DFT results

Calculations on Sr₂PtPd₃ (R-3m) with MACE-MPA-0 (machine-learned potential) yield a bulk modulus B of 76 GPa.
Calculations on Ta₂NbCN₂ (Pm) with HSE06 yield a bulk modulus B of 311 GPa.
With MACE-MPA-0 (machine-learned potential), we obtain for Cu₂NiIn (P4/mmm) a bulk modulus B of 118 GPa.
Calculations on Ba3HgN2O (P4/mmm) with PBEsol yield a bulk modulus B of 62 GPa.
With PBEsol, we obtain for CuSnAsSe (R3m) a bulk modulus B of 63 GPa.
With PET-OMAD-S (machine-learned potential), we obtain for Ba₂CuZnSn₂ (P-6m2) a bulk modulus B of 38 GPa.
With PBEsol, we obtain for Sc₃Sb₂ (R-3m) a bulk modulus B of 59 GPa.
With PET-OMAD-S (machine-learned potential), we obtain for Hg₂Zn₂Se₃Te (Cm) a bulk modulus B of 52 GPa.
Calculations on SrAlGaSe₄ (Ama2) with MACE-MPA-0 (machine-learned potential) yield a bulk modulus B of 33 GPa.
Calculations on Ti2SnS3Se3 (P3m1) with rVV10 yield a bulk modulus B of 38 GPa.
Calculations on Ti₂Nb₃CN₄ (P-6m2) with PET-OMat-S (machine-learned potential) yield a bulk modulus B of 272 GPa.
With PBEsol, we obtain for Ti₂CSi (Pmn2₁) a bulk modulus B of 168 GPa.